At the rigid-ion Morse (force field) level, BaO6SnSrTi (Pmmm, No. 47) shows a cell volume per atom of 13.1 A^3/atom.
At the Stillinger-Weber (force field) level, CdZnSSe (Pmm2) (remark: without LO-TO splitting) shows a highest optical phonon frequency at Γ of 430 cm^-1.
According to DFT-PBEsol, Al2AsSb (Cm, No. 8) ((100) biaxial strain, ε = -0.8%) has a cell volume per atom of 25.7 A^3/atom.
According to MACE-MPA-0 (machine-learned potential), O4SiTi (C2, No. 5) has a ΔEf of -3.04 eV per atom.
At the DFT-PBEsol level, Si2TaTi (Pmm2, No. 25) shows a lattice parameter along the a axis of 3.511 angstrom, a b lattice parameter of 3.770 angstrom, a unit cell dimension c of 4.493 angstrom, a ρ of 7.957 g/cc and an average nearest-neighbor distance ⟨dNN⟩ of 2.584 angstrom.
According to TPSS, marcasite P2Ru (remark: doubtful) has a hole effective mass (harmonic mean over directions) of 0.319 m0.
At the PET-MAD-S 1.6 (machine-learned potential) level, AlGa3Sb4 (P3m1, No. 156) shows a ΔEf of -0.23 eV per atom.
According to DFT-PBE, GaBP2 (R3m) (-1% biaxial strain in the (0001) plane) has a lattice parameter along the a axis of 3.510 angstrom, a unit cell dimension c of 17.79 angstrom, a ρ of 3.739 g/cc, an average nearest-neighbor distance ⟨dNN⟩ of 2.076 angstrom, a minimum first-shell coordination distance d_min of Ga of 2.258 angstrom and a longest Ga–neighbour distance in the first coordination sphere of 2.358 angstrom.